Calculations on the reaction in which AlH inserts into the bond between H3Si and NH2 with ωB97M-V (PySCF, def2-TZVPD) yield a dissociation energy of the complex back to reactants of 41.56 kJ/mol, an insertion barrier height of 32.61 kJ/mol and a ΔE_rxn of -159.56 kJ/mol.
Calculations on the N diffusion step at the interface between Si(111) and SiO2 (model A, O→Si⁴⁺→S pathway around site 2, S in place of O, Si-O-Si 117° and 120°) with hybrid DFT (HSE06) yield an energy difference for the hop (final minus initial) of -1.42 eV and a migration energy barrier of 2.40 eV.
With PET-MAD (a learned potential), we obtain for Al moving along the O-Si⁴⁺-O linkage at the (110) Si/SiO2 boundary strained by +1.5% (structure E, system charge +1, around site 25, 157° and 138° Si-O-Si bridges) a defect formation energy relative to the atom in c-Si and an equally charged host of 1.97 eV and an energy difference for the hop (final minus initial) of -0.278 eV.
With PET-MAD (a learned potential), we obtain for a Σ = 3 (111) boundary in tungsten with S_W at the site of small free volume an average segregation energy per defect of -3.09 eV and an excess volume per unit area of 0.907 Å.
With PET-MAD (a learned potential), we obtain for the Ru (11-21) grain boundary with S at interstitial site 3 an average segregation energy per defect of -0.0385 eV, a grain boundary energy (GBE) of 0.651 J m⁻² and an excess volume per unit area of 0.705 Å.
Calculations on a Σ3(112) grain boundary in W with H in hole 1 with PET-MAD (a learned potential) yield an average segregation energy per defect of -0.593 eV, a grain boundary energy (GBE) of -0.0416 J m⁻² and an excess volume per unit area of 0.180 Å.
Calculations on N migration along O-Si⁴⁺-O in a-SiO2 under +8.0% strain (model A, around site 53, Si-O-Si angles 132° and 145°) with PET-MAD (a learned potential) yield an energy of formation relative to the atom in the silicon crystal of 2.24 eV and an energy difference for the hop (final minus initial) of 0.292 eV.
Calculations on a Σ17(410) GB in Cu with S occupying interstitial position 1 with PET-MAD (a learned potential) yield an average segregation energy per defect of -0.575 eV, a grain boundary energy (GBE) of 0.607 J m⁻² and an excess volume per unit area of 0.816 Å.